Simulation summary

When a BiMnS₂Br(1 0 0) slab in C2/m (film thickness 6.2 Å) is calculated with DFT-PBEsol (remark: not the ground state), the surface energy is 0.48 J/m^2.
We ran DFT-PBEsol on a Zn₃HgSTe₃(112̄0) slab in P3m1 (film thickness 10.6 Å) and found that its surface energy is 0.11 J/m^2.
We ran HISS on the (1 0 0) surface plane of lanthanum iron silicide (LaFeSi₃) in I4mm (film thickness 6.2 Å) (remark: doubtful: it includes the strain energy of another functional's geometry) and found that its surface energy is 1.41 J/m^2.
When a clinopyroxene FeNaGe₂O₆(0 0 1) slab (film thickness 10.5 Å) is calculated with r2SCAN+rVV10 (remark: not the ground state), the surface energy is 1.43 J/m^2.
When an Ir₂LaGeP(1 0 0) slab in P4/nmm (film thickness 4.1 Å) is calculated with DFT-r2SCAN, the surface energy is 1.21 J/m^2.
When an intermetallic La₄CuZn(1 1 0) slab in P4/mmm (film thickness 10.5 Å) is calculated with HSE12 (remark: doubtful: it includes the strain energy of another functional's geometry), the surface energy is 0.79 J/m^2.
We ran DFT-PBEsol on an intermetallic TaAu₄(1 1 0) slab in I4/mmm (film thickness 4.1 Å) and found that its surface energy is 1.59 J/m^2.
We ran PET-OMat-S (machine-learned potential) on an intermetallic AuAg₃(0 1 0) slab in C2/m (film thickness 7.2 Å) and found that its surface energy is 0.88 J/m^2.
We ran DFT-HSE06 on an intermetallic CaRuGa₂(0 1 0) slab in Pnma (film thickness 10.2 Å) (remark: doubtful: it includes the strain energy of another functional's geometry) and found that its surface energy is 1.11 J/m^2.
We ran DFT-PBEsol on an intermetallic Sr₂Au(0 0 1) slab in Pnnm (film thickness 9.0 Å) and found that its surface energy is 0.56 J/m^2.
We ran DFT-r2SCAN on an intermetallic Fe₅Pt₂PdNi₂(1 1 0) slab in P4/mmm (film thickness 7.4 Å) (remark: doubtful: it includes the strain energy of another functional's geometry) and found that its surface energy is 2.18 J/m^2.
When an intermetallic Pt₅PdCu₄(1 1 0) slab in P4/mmm (film thickness 7.7 Å) is calculated with DFT-r2SCAN, the surface energy is 1.95 J/m^2.